Simulation summary

We ran vdW-DF2 on W₄S₇Te (Cm, No. 8) (ε_[100] = -0.8%, uniaxial) and found that its electron effective mass is 0.55 m_e.